Simulation summary

amorphous Dy0.6Ba0.4O1.3/4H-SiC interface; r2SCAN with hybrid band edges (remark: a learned potential made the glass; this method failed a lab check: barrier for electrons; 4f levels left out); electron barrier: -0.066 eV
R-3m B13C2(01-12) on Pmc21 AlGaN2(100) [wurtzite (11-20)]; r2SCAN+rVV10 with HSE06 band edges (remark: this method failed a lab check: a barrier's change between two metals on one substrate); electron barrier: 1.85 eV; hole barrier: 2.53 eV
InN(11-20) with a CrO2(110) overlayer; r2SCAN+rVV10 with HSE06 band edges (remark: this method failed a lab check: a barrier's change between two metals on one substrate); electron barrier: -0.12 eV; hole barrier: 0.80 eV
GdScO3(001) with a NiMnSb(110) overlayer; r2SCAN+rVV10 with HSE06 band edges (remark: this method failed a lab check: a barrier's change between two metals on one substrate; 4f levels left out); electron barrier: 3.50 eV; hole barrier: 2.78 eV